DFT-LDA gives TaW5Nb2 in I4/mmm, No. 139 a formation energy of -0.07 eV/atom.

DFT (PBEsol) gives YZn3Cu2 in Cmmm, No. 65 a formation energy of -0.28 eV/atom.

r2SCAN+rVV10 gives KHI2 in C2/c, No. 15 a formation energy of -0.99 eV/atom.

DFT (PBEsol) gives Ti3TaMoAl in I4/mmm, No. 139 a formation energy of -0.15 eV/atom.

r2SCAN+rVV10 gives V5Ni in P2/m, No. 10 a formation energy of -0.07 eV/atom.

r2SCAN meta-GGA gives cesium aluminum molybdate in P-3m1, No. 164 a formation energy of -2.45 eV/atom.

HSE06 hybrid DFT gives Zr3Pd4Bi4 in I-42m, No. 121 a formation energy of -0.73 eV/atom.

GAM predicts that Ta4CoSi in I422, No. 97 has a formation energy of -0.61 eV/atom.

DFT (PBEsol) gives Ti4AsN2S in P-6m2, No. 187 a formation energy of -1.61 eV/atom.

DFT-LDA gives MgY2Ag in P4/mmm, No. 123 a formation energy of -0.22 eV/atom.

r2SCAN meta-GGA gives ZrTiW2Si2 in P4mm, No. 99 a formation energy of -0.49 eV/atom.

DFT (PBEsol) gives Ta2V2WFe in P4mm, No. 99 a formation energy of -0.08 eV/atom.

rMS-RPBEl predicts that TaMo2 in P4/mmm has a formation energy of -0.16 eV/atom.

LAK gives SrMgAuAg in R3m, No. 160 a formation energy of -0.45 eV/atom.

BLYP predicts that Ba2Ag8ZnHg in P-6m2 has a formation energy of -0.24 eV/atom.

r2SCAN+D3(BJ) gives Zr3Cu4Ga2 in P-62m a formation energy of -0.41 eV/atom.